Calculated properties

guyanaite (CrO2H) [Pmn2_1, orthorhombic]
functional: r2SCAN+U
phonon mean free path at 50% cumulative lattice thermal conductivity at room temperature (BTE, r2SCAN+U): 85.0 nm
4-phonon to total scattering rate ratio τ_4ph⁻¹/τ_tot⁻¹ for heat-carrying modes (phonon BTE, r2SCAN+U, 300 K): 4.2 %
proportion of r2SCAN+U κ_lat remaining with grain-boundary scattering in 50 nm grains at room temperature: 37.8 %

V4YGd3O16 [C222, orthorhombic]
functional: r2SCAN+U
phonon mean free path at 50% cumulative lattice thermal conductivity at room temperature (BTE, r2SCAN+U): 38.3 nm
4-phonon to total scattering rate ratio τ_4ph⁻¹/τ_tot⁻¹ for heat-carrying modes (phonon BTE, r2SCAN+U, 300 K): 6.3 %

trirutile-type NiSb2O6
functional: r2SCAN+U
phonon mean free path at 50% cumulative lattice thermal conductivity at room temperature (BTE, r2SCAN+U): 96.0 nm
4-phonon to total scattering rate ratio τ_4ph⁻¹/τ_tot⁻¹ for heat-carrying modes (phonon BTE, r2SCAN+U, 300 K): 3.0 %

MnPd3O6 [Cmmm]
functional: r2SCAN+U
phonon mean free path at 50% cumulative lattice thermal conductivity at room temperature (BTE, r2SCAN+U): 104.1 nm
4-phonon to total scattering rate ratio τ_4ph⁻¹/τ_tot⁻¹ for heat-carrying modes (phonon BTE, r2SCAN+U, 300 K): 5.8 %